Simulation summary

crystal	space group	case	functional	remark	result
bare (110) face of RuAl	-	F atom (in CF; bonded to C) of reacted CF3 (split into CF (on Ru) and 2 × F (on Al and Ru)), at a coverage of 1.00/nm²	r²SCAN ΔSCF on r²SCAN+rVV10 geometries	its lab check passed, but had no case like this; other products may be lower	F 1s XPS peak position on a Fermi-referenced binding-energy scale calibrated with one measured line 687.75 eV
the reaction AlCpCl2* → AlCl2* + (Cp)* on Al/Co-terminated CoAl(110)	-	-	r²SCAN+rVV10//rev-vdW-DF2	the same calculation in rev-vdW-DF2 missed its lab check; the energy of spin polarization is rev-vdW-DF2's; the slab's lower magnetic state isn't used	activation energy from the adsorbed reactant 0.75 eV; E_a,app (from the gas-phase reactant) -2.89 eV
reduced-density amorphous InGaZnO4 (ρ = 5.24 g cm⁻³)	-	Ga atom (with a share of the trapped electrons; neighbours O at 1.86, 1.88 and 1.90 Å; nearest metal In at 2.64 Å; 2.19 Å from the defect) at an O vacancy holding one H (charge -1; as H on metal; the missing O was bonded to 2 Ga and 1 Zn; nearest metals Ga at 2.0 Å, Ga at 2.2 Å, In at 2.6 Å, Zn at 2.6 Å and Ga at 3.3 Å)	r2SCAN	such values missed their lab check; a learned potential made the glass; it may ionize in a larger cell; metals trap two of the electrons, and in HSE06 such forms are almost never as stable as charge +1	⁷¹Ga C_Q 22.4 MHz; EFG asymmetry parameter η 0.74
amorphous HfO2 surface with an OH density of 6.7 nm⁻²	-	reaction O-[C4H12NSi]* + Hf(NMe2)4 → O-Hf(NMe2)3* + [C4H12NSi]NMe2 (Hf(NMe2)4 = tetrakis(dimethylamido)hafnium) at a full inhibitor layer of bis(dimethylamino)dimethylsilane (bound by SiMe2(NMe2)2 + H* → SiC4H12N* + C2H7N; 1.7 per nm²), less one molecule per cell,, 10 Pa gas pressure, 1.19 nm² cell	transition-state theory on rev-vdW-DF2//r²SCAN+rVV10	not checked against measurements; from a constrained structure, not a true saddle; one patch of a glass that a learned potential made; with estimated vibrations	log10 of the forward rate constant from the adsorbed state (s⁻¹) at 250 °C -4.8
cubic Cu	Fm-3m	hop of a single Pt impurity into an adjacent Cu vacancy, migration path of 2.53 Å, initial-to-final site vector (0, 0.5, 0.5) in crystal coordinates	r²SCAN + a wind-force scattering model	this method missed its lab check	electromigration wind-force coefficient K, Z*_wind × ρ, with j parallel to the jump vector (negative = force in the direction of electron flow) -216 μΩ·cm
surface reaction H2* + Br* → HBr* + H* on the Si-terminated tetragonal MoSi2(112) surface	-	-	harmonic transition-state theory on rev-vdW-DF2	this method missed its lab check on barriers	log10 of the forward rate constant in s⁻¹ at 200 °C, per site at unit coverages -0.6; log10 of the forward rate constant in s⁻¹ at 300 °C, per site at unit coverages 1.1; log10 of the forward rate constant in s⁻¹ at 400 °C, per site at unit coverages 2.3; log10 of the site-normalized backward rate constant in s⁻¹ at unit coverages, 300 °C 10.5
alpha-quartz SiO2	-	aluminum–nitrogen defect pair (Al_Si–N_O), charge 0, spin 1, about C1 symmetry, nucleus: O with 2 Si at 1.59 to 1.63 Å, 2.72 Å from the atom with the most spin	DD-PBE0 on HSE06 geometries	-	a_iso(¹⁷O) -2.39 MHz; ¹⁷O dipolar hyperfine coupling T (A∥ = a_iso + 2T) -0.91 MHz; eQV_zz/h at the ¹⁷O nucleus -5.23 MHz; site spin magnetisation (Voronoi-cell integration) 0.010 electrons
wurtzite ZnO doped with 16.7% Mg on the cation sites	-	(0001) film, ε_xx = ε_yy = -3%, single SQS cell (Zn40Mg8O48)	r²SCAN+rVV10	not checked against measurements	electromechanical coupling coefficient k_t² 4.8 %
SiO2 on 4H-SiC(0001) and (000-1) (model 4)	-	C atom (bonded to 4 Si at 1.85 to 1.90 Å; 2.6 Å from the defect's centre; 1.4 Å into the 4H-SiC from the interface at the Si face (0001) of 4H-SiC) at a C dangling bond (backed by three Si, a C adatom on the hollow site) (charge 0; spin moment 1 μB; 0.4 Å into the amorphous SiO2 from the interface at the Si face (0001) of 4H-SiC) in a stack	PBEsol ΔSCF on HSE06 geometries	atoms' shifts narrowly missed their lab check; one small model of the interface	initial-state C 1s binding energy shift relative to the same atom in the defect-free structure 0.15 eV; final-state term of ΔE_B(C 1s) relative to the same atom in the defect-free model -0.08 eV
theta-Al2O3	-	fluorine–hydrogen defect pair (F_O–H_i), lowest-energy configuration for each charge state	HSE06	the pair may not be bound; not checked against measurements	thermodynamic transition level ε(+2/0) relative to the valence band maximum at a hydrostatic volumetric strain of -1.5% 3.662 eV; thermodynamic transition level ε(+2/0) relative to the valence band maximum at a hydrostatic volumetric strain of +1.5% 3.640 eV; (+2/0) charge transition level above the VBM at -2% biaxial strain in the (001) plane 3.609 eV; (+2/0) charge transition level above the VBM at +2% biaxial strain in the (001) plane 3.697 eV; thermodynamic transition level ε(+2/0) relative to the valence band maximum, uniaxial stress along [100] giving -1% strain 3.663 eV; thermodynamic transition level ε(+2/0) relative to the valence band maximum, uniaxial stress along [100] giving +1% strain 3.640 eV
NH2NH adsorbed on Mo(110) with an O precoverage of 6.2 nm⁻²	-	supercell area of 1.12 nm²	rev-vdW-DF2	-	Bader charge on the adsorbate (net) -0.40 e; Δφ on adsorption -0.80 eV; harmonic ν_max of the adsorbate 3362 cm^-1
8L MoSe2 (AbA BcB CaC AbA BcB CaC AbA BcB stacking)	-	site order: bottom to top, uppercase = anion	r²SCAN+rVV10	not checked against measurements	E_b per interface 21.81 meV Å⁻²
Si(100)-(2×1) with Cl-Si-Si-Cl surface dimers (one Cl per dimer atom)	-	reaction Ru(dmbd)(CO)3 → Ru(dmbd)(CO)2* + CO (Ru(dmbd)(CO)3 = tricarbonyl(2,3-dimethylbutadiene)ruthenium), 10 Pa gas pressure, 1.18 nm² cell	transition-state theory on HSE06-D3(BJ)//r²SCAN+rVV10	r2SCAN+rVV10 missed its lab check on sticking probabilities; the saddle may be that of another motion	E_a(from adsorbed state, 250 °C) in the Arrhenius rate law 1.78 eV; log10 of the forward rate constant from the adsorbed state (s⁻¹) at 250 °C -3.1; log10(k_rev/s⁻¹) at 250 °C 9.4; log10 of the reaction probability per surface collision at 250 °C -16.5
reaction Ni(iPr-dad)* + O* → Ni(CH3CH(CH3)NCHCHNC(CH3)CH3)* + OH* on Ni(111)	-	iPr-dad: 1,4-diisopropyl-1,4-diazabutadiene	r²SCAN+rVV10//rev-vdW-DF2	the same calculation in rev-vdW-DF2 missed its lab check	activation barrier with respect to the separately adsorbed reactants 0.71 eV
gaseous CoH(chd)⁺	-	doublet, rearranged, cation of: (1,3-cyclohexadiene)hydridocobalt	ωB97M-V//ωB97X-D3(BJ)	spin-contaminated	quartet–doublet electronic energy gap (E_Q − E_D) 0.33 eV
interstitial metal impurity, Ag, in hydrogenated amorphous Si with 10 at.% H	-	q = +1, midgap Fermi level, mean over the most stable site in each supercell	DD-PBE0 on r²SCAN geometries	not checked against measurements; a learned potential made the glass; the glass settled further in some cells	solution energy relative to a free Ag atom -2.07 eV
Ru(acac)2(ad) → Ru(acac)(ad) + acac(ad) on the (0001) face of ruthenium	-	acac: acetylacetonate	RPBE//rev-vdW-DF2	this method puts whole depositions too far uphill	Δ_rE for separately adsorbed species -1.00 eV
a-In-Ga-O (cation ratio In:Ga = 1:5)	-	Ga atom (bonded to 4 O; 2.80 Å from the defect) at an O vacancy holding two H (charge +2; as one H on metal and a hydroxyl; the missing O was bonded to 3 Ga; nearest metals Ga at 2.0 Å, Ga at 2.2 Å, Ga at 2.6 Å, Ga at 3.2 Å and Ga at 3.4 Å)	HSE06 on r²SCAN geometries	such values missed their lab check; a learned potential made the glass	⁷¹Ga C_Q 10.6 MHz
3-atom indium cluster on an unsupported MoS2 monolayer with one out of 16 upper-layer S atoms missing	-	most favorable adsorption geometry found, cluster unreacted with the surface	r²SCAN+rVV10	this method missed its lab check; a much lower form may have been missed; the flat form isn't level	average energy per atom needed to remove all atoms of the cluster from the surface to vacuum as free atoms 2.38 eV
hydrolysis of the Ge–O bond in the GeO2 cluster model GeCl3-OGeH3 by H2O in aqueous solution	-	associative mechanism, in pure water, 3 extra water molecules treated explicitly	PBE0-D3(BJ)/SMD//B3LYP-D4	this method missed its lab check; the change with temperature is unreliable; the vibrations don't confirm a saddle	base-10 logarithm of the per-bond Eyring rate (s⁻¹) in neat water at 80 °C 5.2; base-10 logarithm of the per-bond Eyring rate (s⁻¹) in neat water at 160 °C 5.0
CH2OH adsorbed on Ir(111) with an F precoverage of 13.6 nm⁻²	-	supercell area of 1.03 nm²	RPBE//rev-vdW-DF2	the same calculation in rev-vdW-DF2 missed its lab check on clean surfaces	E_form (ref. CH4(g), H2O(g), H2(g)) 1.01 eV; coverage-induced change in adsorption energy from the clean surface (positive if weaker) -0.60 eV
gas-phase reaction GeCl2(thf) → GeCl2 + THF	-	thf: tetrahydrofuran	PBE0-D3(BJ)	not checked against measurements	DH_298 (bond dissociation enthalpy) 74.2 kJ mol⁻¹; reaction entropy at 298 K and 1 bar 165 J/(mol K)
gaseous Mg(iPr-amd)⁻	-	singlet, anion of: (N,N'-diisopropylacetamidinato)magnesium	ωB97X-D3(BJ)	-	zero-point energy E_ZP 6.633 eV
SiO2 on Si(001) under 1.5% biaxial compression	-	O atom (bonded to 2 Si at 1.61 to 1.68 Å with an angle of 131°; 3.1 Å from the defect's centre; 1.5 Å into the amorphous SiO2 from the interface) at a Si dangling bond (backed by three Si, a centre of the Pb family) (charge -1; 0.7 Å into the Si from the interface) in a stack	r²SCAN ΔSCF on HSE06 geometries	atoms' shifts narrowly missed their lab check; one small model of the interface	O 1s core-level shift (CLS) referenced to the same atom in the defect-free cell -0.67 eV
bare W(110)	-	HfCl4 adsorbed on a full inhibitor layer of dichlorodimethylsilane (bound by SiMe2Cl2 → SiC2H6* + 2 Cl*; 2.0 per nm²), 1.48 nm² cell, gas at 10 Pa	transition-state theory on optB88-vdW//r²SCAN+rVV10	not checked against measurements; the inhibitors move aside, over an unknown barrier; with estimated vibrations	common logarithm of the fraction of sites occupied by the intact molecule at equilibrium at 250 °C, disregarding reactions -3.7
amorphous SiOCN with 11 at.% H (Si40O40N18C10H14 model)	-	reaction Si-N + H2O → Si-OH + H-N of one molecule with one Si-N bond, one reaction site chosen for its low-lying saddle point, scissile bond 1.68 Å, target Si with a first shell of 3 O and 1 N, leaving N with 1 H and 2 Si at 118° and 125° to the scissile bond	PBE0-D3(BJ) on r²SCAN+rVV10 geometries	the glass is a bond-switching model; the attacked bond doesn't fully break	theoretical gamma-point energy gap of the simulation cell at the TS geometry 6.47 eV; theoretical Γ–Γ gap of the periodic cell in the product configuration 6.50 eV
clean Si(001)-2×1	-	reaction SnH4(g) → SnH3* + H* (dissociative adsorption) at the two atoms of one dimer (bare Ge and bare Ge), 2.36 nm² cell	rev-vdW-DF2//r²SCAN+rVV10	r2SCAN+rVV10 missed its lab check on barriers	E_a from the adsorbed state 0.22 eV; E_TS − E(separated reactants) -0.29 eV; barrier for the reverse reaction 1.41 eV
β-Si3N4(0001) with a mixed termination of 6.0 NH2 nm⁻² and 6.0 NH nm⁻²	-	etch step (*N)2(*NH)Si(OH) + HF(g) → (*N)(*NH)SiF(OH) + *NH (HF breaking the Si-N back bond (to *N)), cell area 1.50 nm²	r²SCAN+rVV10	-	highest occupied orbital energy of the initial slab on the absolute vacuum scale -4.48 eV; E_LUMO (slab, before reaction, vs. vacuum) -0.57 eV; change Δp in the outward component of the cell's electric dipole moment from the starting surface to the final state with products adsorbed 0.08 e Å
CH3CHC* dissociation to CH2CHC* + H* on the CoSi(100) surface exposing both Co and Si	-	-	optB88-vdW//rev-vdW-DF2	not checked against measurements	Δ_rE for separately adsorbed species 0.20 eV
ZnEt2 adsorbed on bare AlN(10-10)	-	0.59 intact molecules per nm²	r²SCAN+rVV10	at best metastable, as a reacted form is lower in r2SCAN+rVV10	Bader charge on the adsorbate (net, positive for electron loss) -0.22 e; ΔE_vac on adsorption -0.31 eV
hydroxylated monoclinic ZrO2(-111), with 4.5 bridging OH per nm²	-	reaction O-H* + HfCl4 → O-HfCl3* + HCl at a full inhibitor layer of butanal (bound by butanal + H* → C4H9O*; 3.0 per nm²), less one molecule per cell,, 1.33 nm² cell, gas at 10 Pa	transition-state theory on ωB97M-V//r²SCAN+rVV10	not checked against measurements; from a constrained structure, not a true saddle; the true top may be higher; with estimated vibrations	common logarithm of the net per-site reaction rate in s⁻¹ at 150 °C, competition from other reactions ignored -1.2; common logarithm of the net per-site reaction rate in s⁻¹ at 250 °C, competition from other reactions ignored 2.1; common logarithm of the net per-site reaction rate in s⁻¹ at 350 °C, competition from other reactions ignored 3.8
step in which adsorbed CHCHCHCCHC and adsorbed O react to give adsorbed CCHCHCCHC and adsorbed OH on Rh(111)	-	-	harmonic transition-state theory on r²SCAN+rVV10//rev-vdW-DF2	the same calculation in rev-vdW-DF2 missed its lab check on barriers; the slab's lower magnetic state isn't used	log10 of the forward rate constant in s⁻¹ at 200 °C, per site at unit coverages -0.6; log10 of the forward rate constant in s⁻¹ at 300 °C, per site at unit coverages 1.8; log10 of the forward rate constant in s⁻¹ at 400 °C, per site at unit coverages 3.5; log10 of the site-normalized backward rate constant in s⁻¹ at unit coverages, 300 °C 1.0